- L12 Au3Cu, -1% strain applied along the [001] axis: PBEsol (remark: doubtful) density of states within about 0.2 eV of the Fermi level 0.315 states/eV per atom
- delta-titanium nitride: LAK density of states within about 0.2 eV of the Fermi level 0.418 states/eV per atom, mean Fermi velocity 7.224 10⁵ m/s
- orthorhombic KScCuO3 (Imm2): r2SCAN density of states within about 0.2 eV of the Fermi level 0.158 states/eV per atom
- ZrMoN2 (P-6m2): SCAN density of states within about 0.2 eV of the Fermi level 0.200 states/eV per atom, mean Fermi velocity 2.277 10⁵ m/s